Simulation summary

Compound	Space group	Method	Highest polar LO phonon frequency [1/cm]
Ca$_2$P$_2$O$_7$·2H$_2$O	P$\bar{1}$	r²SCAN	3493
C$_{18}$H$_{10}$Ca$_2$CuO$_{14}$	P$\bar{1}$	r2SCAN+rVV10 and HSE06	3751
Cu$_3$NaF$_7$	C2/c	r2SCAN and HSE06	618
sodium cuprate(III)	C2/m	r²SCAN	723